With rev-vdW-DF2, we obtain for iPr-dad adsorbed on Al-terminated NiAl(100) (iPr-dad: 1,4-diisopropyl-1,4-diazabutadiene) (remark: this method missed its lab check) a ΔE<sub>ads</sub> (negative for stable adsorption) of -4.16 eV and a formation energy relative to CH<sub>4</sub>(g), NH<sub>3</sub>(g) and H<sub>2</sub>(g) of 4.13 eV. With ωB97X-D3(BJ), we obtain for the gas-phase protolysis Rh(EtCp)(chd) + HCOOH → Rh(HCOO)(chd) + EtCpH (EtCpH: 1-ethylcyclopentadiene, chd: 1,3-cyclohexadiene) a first reactant's reacting Rh–C bond length of 2.21 angstrom, a Mayer bond order (MBO) of the reactive Rh–C bond in the first reactant of 1.84, a Hirshfeld partial charge on the Rh atom of the first reactant of 0.33 e, a separation between the H and O atoms of the second reactant's reacting bond of 0.97 angstrom and a Mayer bond order in reactant 2 of the H–O bond involved in the reaction of 0.95. With hybrid DFT (HSE06), we obtain for the sulfur–vacancy complex (SO–VZn) in zinc oxide (ground-state structure at each charge state q) (remark: not checked against measurements) an ε(+1/0) − E<sub>VBM</sub> at ΔV/V = -1.5% (hydrostatic) of 1.053 eV, an ε(+1/0) − E<sub>VBM</sub> at ΔV/V = +1.5% (hydrostatic) of 1.182 eV, a (+1/0) charge transition level above the VBM at -2% biaxial strain in the (001) plane of 1.066 eV, a (+1/0) charge transition level above the VBM at +2% biaxial strain in the (001) plane of 1.195 eV, a thermodynamic transition level (+1/0) relative to the valence band maximum, uniaxial stress along [100] giving -1% strain, energetically preferred orientation of 1.113 eV and a thermodynamic transition level (+1/0) relative to the valence band maximum, uniaxial stress along [100] giving +1% strain, energetically preferred orientation of 1.115 eV. With PBEsol on HSE06 geometries, we obtain for an yttrium-on-zirconium substitution (YZr) in zirconium silicate (I4<sub>1</sub>/amd) (charge 0, spin 1/2, about C1 symmetry, nucleus: O with 1 Si at 1.66 Å and 2 Zr at 2.22 to 2.29 Å, 2.32 Å from the atom with the most spin) (remark: the defect's images may have set the spin's place) a ¹⁷O isotropic hyperfine coupling constant of -28.6 MHz, a uniaxial hyperfine constant b of the oxygen-17 nucleus (A∥ = a + 2b) of -44.7 MHz and a spin density integrated over the atom's Voronoi cell of 0.284 electrons. With PBE0-D3(BJ) on r2SCAN+rVV10 geometries, we obtain for the reaction Si-O + HCl → Si-Cl + H-O of one molecule with one Si-O bond in borosilicate glass (Si<sub>30</sub>B<sub>8</sub>O<sub>72</sub> model, Si:B = 15:4) (min. found across such bonds) (remark: barely checked against measurements; the glass is a bond-switching model; probably about 0.2 eV too low, to judge by coupled cluster on molecules) a transition-state energy relative to the gas-phase molecule and pristine glass of 0.78 eV. Calculations on an O vacancy near the interface of Al2O3 on As-terminated GaAs(001) (2.2 Å into the amorphous Al2O3 from interface 1, the upper As-terminated (001) face of GaAs against Al2O3, at a site bonded to 4 Al) with hybrid DFT (HSE06) (remark: one site in one model; this method missed its lab check) yield a Fermi-contact term A<sub>iso</sub> for Al-27, atom of highest spin density, q = +1 of 987.9 MHz. With PBEsol ΔSCF on r2SCAN+rVV10 geometries, we obtain for a C atom (in C3H8N; bonded to 3 H and N) of reacted Hf(NEtMe)4 (split into C9H24HfN3 (on Mo and O) and C3H8N (on Mo)) on Mo(110), with half a layer of O in threefold hollows (2×1) (coverage 0.55 per nm²) (remark: not checked against measurements; other products may be lower) a core-level C 1s binding-energy shift (relative to C bonded to 3 H and N in gaseous Hf(NEtMe)4, a mean over 4 such atoms, after adding the adsorbate-free surface's work function) of -0.60 eV. With DFT (PBEsol), we obtain for the band of the bend of CH bonded to two C and Cu (mixed with the bend of CH bonded to two C; the 2nd highest in wavenumber of 8 such; one mode per cell) at the reacting site after the step RuCp2 → Ru(C5H5)* + C5H5* on clean Cu(111) (simulation cell of 0.9 nm²) (remark: not checked against measurements; the product may have lower forms) an integrated IR absorption intensity per cell, polarised along the surface normal of 0.0 km/mol. Calculations on Cu segregated to the Σ3 (112)[1-10] coherent twin STGB in body-centred cubic W (taking the place of tungsten atoms, 2.71 solute atoms per square nanometre) with PBEsol + spin-orbit coupling + Landauer transport (remark: the same calculation in r2SCAN missed its lab check on pure metals' clean boundaries; may not be converged) yield a ΔRA relative to the clean boundary of 0.24 fΩ m², an ASR (area-specific resistance) of 1.43 fΩ m², an average electron reflection coefficient of 52.8 % and a specific Landauer conductance (per unit area) of 0.3687 ×10¹⁵ S/m². With RPBE ΔSCF on r2SCAN+rVV10 geometries, we obtain for a C atom (in C5H5; bonded to H and 2 C, and to Pt of the surface; one of 3 alike) of the adsorbed product of the step RuCp2 → Ru(C5H5)* + C5H5* on Pt(111) surface with a 1/4 ML (2×2) oxygen overlayer in fcc hollow sites (adsorbed at a surface density of 0.94 × 10¹⁴ per cm²) (remark: not checked against measurements; the program warned about the relaxation's electronic state; the product may have lower forms) a C 1s core-level shift relative to C bonded to H, 2 C and Ru in gas-phase RuCp2 (adsorbate-free surface's work function added) of -0.67 eV. With PBE0-D3(BJ)/SMD//B3LYP-D4, we obtain for Si-O bond breaking by H2O, with assistance from H<sub>3</sub>PO<sub>4</sub>, in the water-solvated Si(OSiH<sub>3</sub>)<sub>2</sub>(OH)-OH cluster model of SiO<sub>2</sub> (1 M etchant, 3 more waters treated explicitly, associative channel, distinct from the lowest-lying path found) (remark: this method missed its lab check) a Gibbs free energy barrier at 25 °C (largest rise from the reactants or any preceding minimum) of 81.3 kJ mol⁻¹. With optB86b-vdW on r2SCAN geometries, we obtain for vacancy-mediated cobalt diffusion in platinum dialuminide (Fm-3m) (replacing aluminum, with an aluminum-site vacancy as its partner) (remark: not checked against measurements) an E<sub>b</sub>(solute–vacancy), with E<sub>b</sub> > 0 for attraction of 0.28 eV. Calculations on the recoil ejection of Cl from the surface of rearranged form of amorphous InGaZnO4 with OH, then modified (added HCl: 0.9 per nm²) (kick along the outward normal to the Cl atom, which has 1 Cl-In bond to the surface and is outermost, 1.16 nm² cell at 0 K) with RPBE on r2SCAN geometries (remark: not checked against measurements; a learned potential made the glass) yield a ΔE for removal of neutral Cl to infinity (all atoms frozen) of 3.77 eV. With rev-vdW-DF2, we obtain for the band of the antisymmetric N-H stretch of hydrogen-bonded NH2 bonded to Si (2 modes per cell) at the reacting site before the step N-H* + SiMe3(NMe2) → N-SiMe3* + HNMe2 on β-Si<sub>3</sub>N<sub>4</sub>(10-10) functionalized with NH<sub>2</sub> at 4.5/nm² and NH at 4.5/nm² (simulation cell of 1.3 nm²) (remark: not checked against measurements) an integrated IR absorption intensity per cell, polarised along the surface normal of 0.1 km/mol. Calculations on the reaction Zr* + pyridine(g) → Zr(py)* (py = pyridine) at a top Zr atom (originally bonded to 6 F; already out on the surface, 6.4 Å from its lattice site) on fluorinated monoclinic ZrO2(-111), with 18.0 F per nm² (in a rebuilt form of the surface, 1.33 nm² cell) with HSE06-D3(BJ)//r2SCAN+rVV10 (remark: not checked against measurements; includes a rearrangement of the surface; the surface has many rebuilt forms, and lower ones may exist; the surface is metastable, as it has a lower form) yield a reaction energy of ligand uptake of -1.80 eV. With LAK on r2SCAN geometries, we obtain for a Ga atom (bonded to 4 O; 2.86 Å from the defect) at an O vacancy holding one H (charge -1; as H on metal; the missing O was bonded to 3 Ga; nearest metals Ga at 1.9 Å, Ga at 2.2 Å, Ga at 2.5 Å, Ga at 2.5 Å and Ga at 2.9 Å) in amorphous In-Ga-O with In:Ga = 1:2 (remark: such values missed their lab check; a learned potential made the glass; metals trap two of the electrons, and in HSE06 such forms are almost never as stable as charge +1; includes a lasting rearrangement of the glass; the sign means little, as η is near 1) a nuclear quadrupole coupling constant C_Q of ⁷¹Ga of 18.5 MHz.